First-principles data

DFT-r2SCAN gives Y₂Zn₂Te [#187] a L* of 59, an a* of 8, a CIE b* of -7 and a C* (CIELAB color) of 10.